Computed values

Experiment gives Ni (A1 (fcc), Fm-3m) a work function of 5.01 eV (photoelectric emission).
Task: estimate the r2SCAN result for the (0001) surface plane of hexagonal close-packed Ni (d_slab = 4.0 Å) (remark: doubtful: the cells may be in different spin or electronic states, so their differences needn't come from the stated change).
Answer: electron work function 5.03 eV

In experiments on WSi2 (I4/mmm), the work function is 4.7 eV (approximate mid-value of reported values).
Q: What does PBEsol give for the (001) surface plane of tetragonal WSi2 (d_slab = 3.9 Å)?
A: The electron work function is 4.51 eV.

Q: What does PBEsol give for the (100) surface plane of HfNiSi2 [Pmn21] (d_slab = 7.7 Å)?
A: The electron work function is 4.19 eV.

Q: What does PBE+D3(BJ) give for a (100) surface slab of SiO2 (~8 Å thick, outermost O replaced by Se)?
A: The electron work function is 3.62 eV.

Task: estimate the SCAN result for a (001) film of HfGe2 (about 9 Å thick).
Answer: electron work function 4.31 eV

Task: estimate the PBE result for a (10-10) surface slab of AuCdSn2 (about 12 Å thick, orientation given in the ordered crystal's axes, with silicon in place of the outermost tin).
Answer: electron work function 4.41 eV

Q: What does r2SCAN give for the (100) surface plane of ordered Hf0.5Zr0.5N [Pmmn] (d_slab = 4.7 Å)?
A: The electron work function is 3.77 eV.

Q: What does r2SCAN give for the Cd_Ga defect (next to 1 Ga and 3 Te) in a sheet of ordered GaTe0.5Se0.5 (25% Cd substitution) (remark: doubtful)?
A: The electron work function is 5.76 eV.

Experiment gives TiN (Fm-3m) a work function of 4.5 eV.
Q: What does r2SCAN give for the (001) surface plane of rock-salt TiN (d_slab = 12.6 Å)?
A: The electron work function is 2.75 eV.

Task: estimate the r2SCAN result for the (100) surface of RuNi2Si6 [I4/mmm] (7.8 Å film).
Answer: electron work function 4.84 eV

Task: estimate the vdW-DF2 result for an atomically thin sheet of ZrVS2Se2 [Pm] (1 ML).
Answer: electron work function 5.75 eV

Q: What does PBE give for the (100) surface plane of Fe2CoNi [Imm2] (d_slab = 3.7 Å)?
A: The electron work function is 4.23 eV.

Task: estimate the r2SCAN result for the (100) surface plane of HfZrN [Pmn21] (d_slab = 8.2 Å).
Answer: electron work function 3.19 eV

As measured, GeO2 (rutile, P42/mnm) has a work function of 5.5 eV.
Q: What does RPBE give for the (001) surface plane of GeO2 [I41/amd] (d_slab = 9.1 Å)?
A: The electron work function is 6.46 eV.

Q: What does PW91 give for the (110) surface plane of ordered Hf0.5Zr0.5C [P4/mmm] (d_slab = 9.3 Å)?
A: The electron work function is 4.05 eV.

Task: estimate the PBE result for a (100) surface slab of Ag3Sn (~7 Å thick, outermost Ag replaced by Cu).
Answer: electron work function 4.39 eV

Q: What does PBEsol give for the (001) surface plane of FeAsS [P21/c] (d_slab = 7.9 Å) (remark: doubtful)?
A: The electron work function is 4.90 eV.

Task: estimate the r2SCAN result for a (110) surface slab of ScRu (approximately 9 Å thick).
Answer: electron work function 3.96 eV

Q: What does optB88-vdW give for the (100) surface of RhCo [Pmmn] (6.5 Å film)?
A: The electron work function is 4.43 eV.

Q: What does optB88-vdW give for the (110) surface plane of PbGe [F-43m] (d_slab = 11.4 Å)?
A: The electron work function is 4.55 eV.

Task: estimate the PBEsol result for an atomically thin sheet of Zr2VWS8 (remark: not the ground state).
Answer: electron work function 5.53 eV

Task: estimate the PBEsol result for the (10-11) surface plane of Ta2NbC3 [P-62m] (d_slab = 10.0 Å).
Answer: electron work function 4.81 eV

Task: estimate the LDA result for the (010) surface plane of Ru2PtNi [Cm] (d_slab = 6.6 Å).
Answer: electron work function 5.06 eV

Q: What does PBE give for the (010) surface plane of W2MoGe2Si4 [Imm2] (d_slab = 4.9 Å)?
A: The electron work function is 4.73 eV.

Task: estimate the LDA result for an atomically thin sheet of CoCl2 [P-3m1] (2L).
Answer: electron work function 6.23 eV

Measurements on HfSi2 (Cmcm) find a work function of 4.51 eV (298 K).
Q: What does r2SCAN give for the (110) surface plane of C49 HfSi2 (d_slab = 14.3 Å)?
A: The electron work function is 3.18 eV.

Task: estimate the PBEsol result for the (110) surface plane of ordered NiGa0.5Al0.5 [Fm-3m] (d_slab = 4.1 Å).
Answer: electron work function 4.85 eV

Task: estimate the PBEsol result for the (100) surface of TaW [C2/m] (6.4 Å film).
Answer: electron work function 4.11 eV

Task: estimate the PBE result for the (010) surface plane of TiCrO4 [Cmmm] (d_slab = 9.7 Å).
Answer: electron work function 5.85 eV

Q: What does PBE give for a (100) surface slab of ordered W0.5Mo0.5GeSi (with a thickness of about 8 Å, orientation given in the ordered crystal's own axes)?
A: The electron work function is 4.46 eV.

Q: What does HSEsol give for an atomically thin sheet of ordered TiS0.5Te1.25Se0.25 (remark: doubtful)?
A: The electron work function is 4.85 eV.

Q: What does PBE give for I substituting for S (next to 1 Pt and 2 Zr) in a sheet of ZrPtS2Se2 (12.5% I) (remark: doubtful)?
A: The electron work function is 5.34 eV.